Computed values

- CuTcO4 (P21/c): DFT-r2SCAN V/N 11 Å³ per atom